Simulation summary

[PET-MAD-S 1.6+D3(BJ) (machine-learned potential)] AuIn3P2Te2 (P-4m2) (remark: without LO-TO splitting): maximum zone-center phonon frequency (no LO-TO splitting) = 306 1/cm
[DFT (PBEsol)] Cu2O2Sr (I41/amd), on the lattice of BaCu2O2 (remark: without LO-TO splitting): maximum zone-center phonon frequency (no LO-TO splitting) = 560 1/cm
[MACE-MPA-0 (machine-learned potential)] Sc3Tl (Pm-3m) (remark: without LO-TO splitting): maximum zone-center phonon frequency (no LO-TO splitting) = 204 1/cm
[DFT (PBEsol)] Sc2CoAs (Amm2) (remark: without LO-TO splitting): maximum zone-center phonon frequency (no LO-TO splitting) = 268 1/cm
[PET-OMat-S (machine-learned potential)] Cd3PbS3Se (P4/mmm) (remark: without LO-TO splitting): maximum zone-center phonon frequency (no LO-TO splitting) = 193 1/cm
[DFT (PBEsol)] Cr2TaTi4W2 (C2/m) (remark: without LO-TO splitting): maximum zone-center phonon frequency (no LO-TO splitting) = 275 1/cm
[DFT (PBEsol)] IrSb (F-43m) (remark: without LO-TO splitting): maximum zone-center phonon frequency (no LO-TO splitting) = 220 1/cm
[PET-OMat-S (machine-learned potential)] Mo4Ta3 (I4/mmm) (remark: without LO-TO splitting): maximum zone-center phonon frequency (no LO-TO splitting) = 262 1/cm
[r2SCAN meta-GGA] In2Bi (Fm-3m) (remark: doubtful: differences from other cells or methods may come from unequal k-meshes, smearings or other settings; without LO-TO splitting): maximum zone-center phonon frequency (no LO-TO splitting) = 85 1/cm
[PET-OMAD-S (machine-learned potential)] Ag6AsAu2 (Immm) (remark: without LO-TO splitting): maximum zone-center phonon frequency (no LO-TO splitting) = 154 1/cm
[AM05] BrIn (Cmcm), -4.5% biaxial strain in the (010) plane, other dimensions held (remark: without LO-TO splitting): maximum zone-center phonon frequency (no LO-TO splitting) = 98 1/cm
[PET-MAD-S 1.6 (machine-learned potential)] Al2BaS4 (I422) (remark: without LO-TO splitting): maximum zone-center phonon frequency (no LO-TO splitting) = 519 1/cm
[MACE-MPA-0 (machine-learned potential)] Al4LaNb2 (I4/mmm) (remark: without LO-TO splitting): maximum zone-center phonon frequency (no LO-TO splitting) = 263 1/cm
[DFT (PBEsol)] Mg2Mn2S3Te (R3m) (remark: without LO-TO splitting): maximum zone-center phonon frequency (no LO-TO splitting) = 375 1/cm
[MACE-MPA-0 (machine-learned potential)] MoNiO6V2 (R3) (remark: not the ground state; doubtful: it relaxed to a cell whose proportions differ from the given one's by over 8%; without LO-TO splitting): maximum zone-center phonon frequency (no LO-TO splitting) = 678 1/cm
[rVV10] C8H9NSe (P-1), at 1 GPa (remark: without LO-TO splitting): maximum zone-center phonon frequency (no LO-TO splitting) = 3113 1/cm
[r²SCAN+D3(BJ)] Au2Br6Te (R-3) (remark: without LO-TO splitting): maximum zone-center phonon frequency (no LO-TO splitting) = 181 1/cm
[EAM (force field)] Co2Ag3Al2 (C2/m) (remark: doubtful: it relaxed to a cell whose proportions differ from the given one's by over 8%; without LO-TO splitting): maximum zone-center phonon frequency (no LO-TO splitting) = 300 1/cm
[MACE-MPA-0 (machine-learned potential)] Mg2MnS6Sc2 (C2/m) (remark: without LO-TO splitting): maximum zone-center phonon frequency (no LO-TO splitting) = 305 1/cm
[MACE-MPA-0 (machine-learned potential)] BaLiS3Y (P21/m) (remark: without LO-TO splitting): maximum zone-center phonon frequency (no LO-TO splitting) = 401 1/cm
[PET-OMat-S (machine-learned potential)] Ti4FeC2N3 (R3m) (remark: without LO-TO splitting): maximum zone-center phonon frequency (no LO-TO splitting) = 691 1/cm
[HSE06 hybrid DFT] MgPd2Pt (P4/mmm) (remark: without LO-TO splitting): maximum zone-center phonon frequency (no LO-TO splitting) = 255 1/cm
[SevenNet-l3i5 (machine-learned potential)] AlCdPTe (R3m) (remark: without LO-TO splitting): maximum zone-center phonon frequency (no LO-TO splitting) = 354 1/cm
[DFT (PBEsol)] AsGa3In3P5 (P3m1) (remark: without LO-TO splitting): maximum zone-center phonon frequency (no LO-TO splitting) = 369 1/cm
[EAM (force field)] Au2Ag3 (P2/m) (remark: without LO-TO splitting): maximum zone-center phonon frequency (no LO-TO splitting) = 166 1/cm
[MACE-MPA-0 (machine-learned potential)] SnU (R-3m), +2.4% uniaxial strain along [0001] (remark: without LO-TO splitting): maximum zone-center phonon frequency (no LO-TO splitting) = 133 1/cm
[PET-OMat-S (machine-learned potential)] GaIn4Sb5 (I-4) (remark: without LO-TO splitting): maximum zone-center phonon frequency (no LO-TO splitting) = 185 1/cm
[HSE06 hybrid DFT] Al8Cu (I4/mmm) (remark: without LO-TO splitting): maximum zone-center phonon frequency (no LO-TO splitting) = 315 1/cm
[PET-OMat-S (machine-learned potential)] Cr5Ni (Cmmm) (remark: without LO-TO splitting): maximum zone-center phonon frequency (no LO-TO splitting) = 302 1/cm
[DFT (PBEsol)] TaRh (Pnma) (remark: without LO-TO splitting): maximum zone-center phonon frequency (no LO-TO splitting) = 232 1/cm
[DFT (PBEsol)] Mg5HgS4Te2 (P3m1) (remark: without LO-TO splitting): maximum zone-center phonon frequency (no LO-TO splitting) = 378 1/cm
[r2SCAN meta-GGA] CdTi4Zn (Pmmn) (remark: without LO-TO splitting): maximum zone-center phonon frequency (no LO-TO splitting) = 281 1/cm